First-principles data

Task: estimate the ωB97X-D3(BJ) result for gaseous SiHFClBr⁺ (doublet, cation of: bromochlorofluorosilane).
Answer: Hirshfeld ρ_s(H) 0.00, Hirshfeld ρ_s(F) 0.00, Hirshfeld ρ_s(Cl) 0.29 and Hirshfeld ρ_s(Br) 0.70